LAK on r²SCAN geometries predicts that an In atom (bonded to 5 O; 3.71 Å from the defect) at interstitial H (charge +1; as a hydroxyl; nearest metals Zn at 2.5 Å, Ga at 2.6 Å, In at 2.6 Å, Zn at 2.9 Å and In at 3.1 Å) in non-crystalline InGaZnO4 formed by cooling at 270 kelvin per picosecond (remark: such values missed their lab check, which had only other elements; a learned potential made the glass) has a ¹¹⁵In C_Q of 217 MHz.